TaN(001)/m-HfO2(001)/TaN(001) stack, Ta atom (bonded to 6 N at 2.13 to 2.47 Å; 2.1 Å into the electrode from the electrode's outer plane) in a stack by r2SCAN ΔSCF (remark: atoms' shifts narrowly missed their lab check; one small model of the interface; the stack has a lower, rebuilt form) -> Ta 4f binding energy relative to gas-phase TaF5 (solid referenced to the Fermi level, gas to the vacuum level) -12.14 eV, Ta 4f BE shift vs. the electrode-interior average -0.19 eV